{"compound": "trigonal Zr5Te6 (11-20) surface", "space_group": "P-3m1", "system": "top layer Zr2Te4 (out of Zr3Te6), then Zr", "method": "r2SCAN+rVV10", "workfunction [eV]": 4.29}
{"compound": "orthorhombic In4HgTe3 (100) surface", "space_group": "Pmn21", "system": "top layer In, then 2 Te", "method": "r2SCAN+rVV10", "workfunction [eV]": 4.68}
{"compound": "cubic SnAgLi2 (111) surface", "space_group": "F-43m", "system": "top layer Li, then Ag", "method": "r²SCAN", "workfunction [eV]": 2.87}
{"compound": "V7Ge", "space_group": "Pm-3", "system": "(111) surface, ending in V over 3 V", "method": "r²SCAN", "workfunction [eV]": 3.69}
{"compound": "orthorhombic Y4CN (101) surface", "space_group": "Imma", "system": "top layer 3 Y, then Y", "method": "r²SCAN", "workfunction [eV]": 3.85}
{"compound": "NaV3(PO4)3", "space_group": "Ima2", "system": "(110) surface, ending in Na over 2 O, V, O and 2 P", "method": "r²SCAN", "workfunction [eV]": 3.73}
{"compound": "Heusler GaPd2Sc (100) surface", "system": "top layer ScGa, then 2 Pd", "method": "r²SCAN", "workfunction [eV]": 3.44}
{"compound": "MgZn2-type Os2Er (10-11) surface", "system": "top layer Os, then ErOs", "method": "r²SCAN", "workfunction [eV]": 3.64}
{"compound": "cubic holmium dodecaboride (110) surface", "space_group": "Fm-3m", "system": "top layer HoB2, then 5 B", "method": "r²SCAN", "workfunction [eV]": 3.51, "experiment": "HoB12 (phase not stated): work function = 4.43 eV (compact sample, effective value at 1900 K, thermionic emission)"}
{"compound": "trigonal Ga2Pd3NiLa2 (10-11) surface", "space_group": "P3m1", "system": "top layer La, then Pd and Pd", "method": "r²SCAN", "workfunction [eV]": 2.80}
{"compound": "orthorhombic Ti6ZnN4 (130) surface", "space_group": "Cmcm", "system": "top layer half a layer of Zn, then 3 Ti", "method": "r²SCAN", "workfunction [eV]": 3.50}
{"compound": "ErCoGa5", "space_group": "P4/mmm", "system": "(100) surface, ending in half a plane of Ga over ErCoGa2", "method": "r²SCAN", "workfunction [eV]": 4.43}